First-principles data

| Formula | Symmetry | Method | Result |
|---|---|---|---|
| LiInPaSe3 | P21/m | r2SCAN+rVV10 | closest Li–Se contact distance 2.54 Å; closest Pa–Se contact distance 2.78 Å; closest In–Se contact distance 3.30 Å |
| Y3MgAl8 | P3m1 | DFT (r2SCAN) | dNN(Al–Al) 2.69 Å; closest Y–Al contact distance 3.19 Å; closest Mg–Al contact distance 3.21 Å |
| AlCm3S6 | Cmc2_1, #36 | DFT (r2SCAN) | closest Al–S contact distance 2.25 Å; minimum Cm–S interatomic distance 2.72 Å |
| Li3 Mg2 S6 U1 | C2/m, #12 | DFT (r2SCAN) | closest Mg–S contact distance 2.61 Å; closest U–S contact distance 2.61 Å; closest Li–S contact distance 2.66 Å |
| Al1 Au1 Ca1 Mg1 | Cmc2_1, #36 | DFT (r2SCAN) | closest Au–Al contact distance 2.66 Å; closest Mg–Au contact distance 2.70 Å; closest Ca–Au contact distance 2.97 Å |
| K1 N1 O3 | R3m, #160 | DFT (r2SCAN) | closest N–O contact distance 1.25 Å; closest K–O contact distance 2.79 Å |
| Pd3 Zn5 | Cmmm, #65 | DFT (r2SCAN) | closest Pd–Zn contact distance 2.57 Å |
| Al1 La1 Y2 | Amm2, #38 | DFT (r2SCAN) | dNN(La–La) 3.05 Å; closest Y–Al contact distance 3.22 Å; dNN(Y–Y) 3.27 Å |
| Cu3 Eu1 Pd2 | P6/mmm, #191 | DFT (r2SCAN) | dNN(Cu–Cu) 2.59 Å; closest Pd–Cu contact distance 2.59 Å; closest Eu–Pd contact distance 2.99 Å |
| Ba1 Ga4 Pt1 | Pmma, #51 | DFT (r2SCAN) | closest Pt–Ga contact distance 2.40 Å; closest Ba–Ga contact distance 3.39 Å |
| Al2 Mg1 Ru2 | P4/mbm, #127 | DFT (r2SCAN) | closest Ru–Al contact distance 2.53 Å; closest Mg–Al contact distance 2.70 Å |
| Co3 Si5 Y2 | Ibam, #72 | DFT (r2SCAN) | closest Co–Si contact distance 2.26 Å; closest Y–Si contact distance 2.82 Å |